1. La5Ni2Au (space group I4/mcm): r²SCAN Drude plasma energy ħΩ_p 2.37 eV, r.m.s. Fermi speed 2.58 ×10⁵ m/s, product of electrical resistivity ρ and carrier mean free path λ 25.5 ×10⁻¹⁶ Ω m², lowest Drude plasma frequency 2.33 eV, highest plasma frequency ω_p in any direction 2.44 eV, ρλ product along the best axis 25.4 ×10⁻¹⁶ Ω m²
2. ZnSbO2Br (space group P21/m): r²SCAN+rVV10 electron occupation of the 3d subshell per zinc atom 10, occupied Zn 3d band center relative to the valence band maximum -5.75 eV, electron occupation of the 5s subshell per antimony atom 1.6, occupied Sb 5s band center relative to the valence band maximum -6.66 eV, electron occupation of the 5p subshell per antimony atom 1.5, occupied Sb 5p band center relative to the valence band maximum -4.20 eV
3. Fr3Ca2I2Cl5 (space group I4/mmm): r²SCAN+rVV10 average volume per atom 37 Å3/atom
4. Ca2MnTa2O8 (space group C2/c): r²SCAN+U average volume per atom 13 Å3/atom